Simulation summary

We ran optB88-vdW//r2SCAN+rVV10 on the reaction O-H* + HfCl4 → O-HfCl3* + HCl at a full inhibitor layer of butyltrihydroxysilane (bound by Si(nBu)(OH)3 + H* → SiC4H11O2* + H2O; 2.8 per nm²), less one molecule per cell, on amorphous SiO2 with 4.1 OH per nm² (1.45 nm² cell) (remark: not checked against measurements; one patch of a glass that a learned potential made; the slab has a lower form; the top may be a constrained point on the way into the layer) and found that its apparent activation energy relative to the separated reactants is -1.10 eV, its E<sub>a</sub> from the adsorbed state is 0.60 eV and its shift of the transition-state energy by the inhibitor, inhibited less uninhibited surface, each at its best site is -0.41 eV.

When the reaction [C6H5N]H* + HfCl4 → [C6H5N]HfCl3* + HCl at a full inhibitor layer of aniline (bound by aniline → C6H6N* + ½ H2; 4.5 per nm²), less one molecule per cell, on pristine TiN(100) (1.78 nm² cell) is calculated with r2SCAN+rVV10 (remark: not checked against measurements; from a constrained structure, not a true saddle; the products lie above the transition state), the apparent activation energy relative to the separated reactants is 0.43 eV.

We ran rev-vdW-DF2//r2SCAN+rVV10 on the reaction CoCp(CO)2 → Co(C5H5)(CO)* + CO* (CoCp(CO)2 = dicarbonyl(cyclopentadienyl)cobalt) at a full inhibitor layer of (dimethylamino)trimethylsilane (bound by SiMe3(NMe2) → SiC5H14N* + ½ H2; 1.9 per nm²) on bare Ru(0001) (1.57 nm² cell) (remark: not checked against measurements; from a constrained structure, not a true saddle; the inhibitors move aside, over an unknown barrier; the top may be a constrained point on the way into the layer) and found that its apparent activation energy relative to the separated reactants is 0.71 eV.

When the reaction N-H* + MoO2Cl2 → N-MoO2Cl* + HCl at a full inhibitor layer of benzenethiol (bound by PhSH + NH2* → C6H5S* + NH3; 3.4 per nm²) on amorphous Si<sub>3</sub>N<sub>4</sub>, surface groups: 4.3 NH<sub>2</sub>/nm² + 4.3 NH/nm² (1.16 nm² cell) is calculated with optB88-vdW//r2SCAN+rVV10 (remark: not checked against measurements; its edge-sharing tetrahedra may be unusually reactive; one patch of a glass that a learned potential made; the slab has a lower form), the apparent activation energy relative to the separated reactants is 0.76 eV, the E<sub>a</sub> from the adsorbed state is 1.39 eV, the adsorbed-product state energy with respect to the isolated reactants is 0.30 eV and the net reaction energy with reactants and products at infinite separation is 0.64 eV.

When the reaction [C5H7O2]* + Mo(C6H6)2 → [C5H7O2]Mo(C6H6)* + C6H6 at a full inhibitor layer of acetylacetone (enol) (bound by Hacac + OH* → C5H7O2* + H2O; 3.6 per nm²) on a-Al<sub>2</sub>O<sub>3</sub> (7.2 OH/nm²) (1.11 nm² cell) is calculated with optB88-vdW//r2SCAN+rVV10 (remark: not checked against measurements; a structure isn't fully relaxed; from a constrained structure, not a true saddle; one patch of a glass that a learned potential made; the slab has a lower form; the top may be a constrained point on the way into the layer; the true top may be higher), the apparent activation energy relative to the separated reactants is 0.93 eV.

When the reaction RuCp2 → C10H9Ru* + H* (by C-H scission; RuCp2 = bis(cyclopentadienyl)ruthenium) on W (110), bare (1.13 nm² cell) is calculated with rev-vdW-DF2//r2SCAN+rVV10 (remark: r2SCAN+rVV10 missed its lab check on barriers; crowded by its periodic images), the apparent activation energy relative to the separated reactants is -2.89 eV.